Computed values

| Crystal | Symmetry | Case | Method | Remark | Result |
|---|---|---|---|---|---|
| polar orthorhombic hafnium dioxide | Pca21, no. 29 | C_O-N_O associate, charge +3, at a 3-fold site of O, C1 symmetry | PBEsol at r2SCAN's lattice | the structure may be metastable in r2SCAN | bond length C-N (at the defect) 1.285 Å |
| amorphous indium gallium zinc oxide with an atomic ratio of In:Ga:Zn = 3:1:1 | - | In atom (bonded to 5 O at 2.04 to 2.48 Å), defect-free, quenched sample 6 | r2SCAN with semicore states | such values missed their lab check, which had only other elements; a learned potential made the glass | quadrupole coupling C_Q of ¹¹⁵In -378 MHz |
| bare, unpassivated (-111) surface of the monoclinic polymorph of ZrO2 | - | C atom (bonded to 3 H and C; 2.1 Å above the adsorbate-free surface's top heavy atom; one of 2 alike) of intact adsorbed GaEt3, coverage 0.75 per nm² | r2SCAN+rVV10 | - | shortest bond length C-H 1.09 Å; longest bond length C-H 1.10 Å; bond length C-C 1.53 Å |
| a single Au adatom at an A step (with a square microfacet) of Ir(111) | - | - | PBEsol | the same calculation in r2SCAN+rVV10 missed its lab check on barriers | hopping barrier on the upper terrace 0.178 eV; hopping barrier along the step's foot 0.557 eV; barrier for descending the step by a hop, from its upper edge 0.095 eV; Ehrlich-Schwoebel barrier by a hop (descent saddle less terrace saddle) -0.206 eV |
| regular Ge-Ge bond with added 2 F near the interface of GeO2 on Ge(001) | - | 1.1 Å into the Ge from interface 1 | HSE06 | one site in one model; shallow levels aren't counted | stable charge across the gap of Ge 0.00 e |
| alpha-aluminium oxide | - | Ru_i, charge +3, spin 1/2, about C1 symmetry, nucleus: Al with 6 O at 1.85 to 1.92 Å and 1 Ru at 2.26 Å, part of the defect, 2.26 Å from the atom with the most spin | HSE06 | the isotropic part lacks core polarization | principal ²⁷Al hyperfine value (smallest in size) -5.60 MHz; principal ²⁷Al hyperfine value (middle in size) -8.49 MHz; principal ²⁷Al hyperfine value (largest in size) -8.51 MHz |
| MgAl2O4 spinel | Fd-3m | Cd on Al's site, with the pure elements as reservoirs | r2SCAN with HSE06 band edges | not converged with the cell's size; not checked against measurements | formation energy with Fermi level in mid gap 6.40 eV; most stable charge with Fermi level in mid gap -1 e |
| SiO2/Si(001) structure after nitridation | - | O atom (bonded to 2 Si at 1.64 to 1.65 Å with an angle of 127°; 2.8 Å from the defect's centre; 1.9 Å into the amorphous SiO2 from the interface) at a Si dangling bond (backed by three Si) with added OH (charge 0; 0.1 Å into the Si from the interface) in a stack | HSE06 ΔSCF | atoms' shifts narrowly missed their lab check; one small model of the interface | core-level O 1s binding-energy shift (relative to the same atom without the defect) 0.32 eV |
| hydroxylated α-cristobalite SiO2(101) surface with a single-silanol density of 4.9 OH/nm² | - | etch step (*O)3Si(OH) + HF(g) + HF(g) → (*O)3SiF + HF(g) + H2O(g) (HF replacing OH, with a second HF as the proton's relay), 1.63 nm² cell | ωB97M-V//r2SCAN+rVV10 with a CCSD(T) cluster correction | not checked against measurements | co-adsorption energy of both molecules before reaction (negative if bound) -1.17 eV |
| β-Si3N4 | P63/m | Y on Si's site, charge -2, spin 1/2, about Cs symmetry, nucleus: Si with 4 N at 1.72 to 1.73 Å, 7.54 Å from the atom with the most spin | DD-PBE0 on HSE06 geometries | this charge is never the stable one; the isotropic part lacks core polarization | isotropic ²⁹Si hyperfine coupling a -10.0 MHz; axial ²⁹Si hyperfine coupling b (A∥ = a + 2b) -0.55 MHz |
| Zn on Ru's site in amorphous Ru37Ta37N26 | - | mean over sites | r2SCAN | not checked against measurements; a learned potential made the glass; only 2 sites gave a value | substitution energy (against bulk Zn and bulk Ru) 0.35 eV |
| otherwise H-covered Si(110) | - | band of the Si-Si stretch of SiH3 bonded to Si (mixed with the motion of the slab's own bonds; one mode per cell) at the reacting site after the step SiH3CH3(g) → SiH3* + CH3* (at two bonded surface atoms (bare Si and bare Si)), 1.3 nm² cell | rev-vdW-DF2 | the product may have lower forms | mean length of the stretching bonds 2.368 Å |
| splitting of SiHN(CH3)2* into N(CH3)2* and SiH* on the (010) face of NiSi terminated by nickel and silicon (b the shortest axis, c the longest) | - | - | harmonic transition-state theory on optB88-vdW//rev-vdW-DF2 | the same calculation in rev-vdW-DF2 missed its lab check on barriers | log10 of the forward rate constant in s⁻¹ (200 °C) 10.4; log10 of the forward rate constant in s⁻¹ (300 °C) 11.0; log10 of the forward rate constant in s⁻¹ (400 °C) 11.4; log10 of the backward rate constant in s⁻¹ (300 °C, per site at unit coverages) 11.8 |
| cubic PtAl | P213, no. 198 | free-standing 3.9 nm thick (100) film, 32 atomic layers, both faces Al/Pt-terminated and cut 0.92 Å above the next Al/Pt layer | r2SCAN | this method missed its lab check on elements' work functions | work function 4.52 eV |
| Mg at the Cu Σ11 (332) symmetric tilt GB with [1-10] tilt axis (fcc) | - | one solute atom per 1.20 nm² | r2SCAN | not checked against measurements | free-surface segregation energy from a substitutional site in bulk Cu (negative if bound) (solute at its most stable site on either fracture surface) -0.75 eV |
| gaseous Ta(GeH3)Cl4 | - | name: tetrachloro(germyl)tantalum | binary-encounter-Bethe (BEB) theory on G0W0 levels//ωB97X-D3(BJ) | not checked against measurements | electron-impact ionization rate coefficient (Maxwellian electrons, kT = 2 eV) 5.1e-16 m³/s; electron-impact ionization rate coefficient (Maxwellian electrons, kT = 3 eV) 4.7e-15 m³/s; electron-impact ionization rate coefficient (Maxwellian electrons, kT = 5 eV) 3.2e-14 m³/s; electron-impact ionization rate coefficient (Maxwellian electrons, kT = 10 eV) 1.7e-13 m³/s |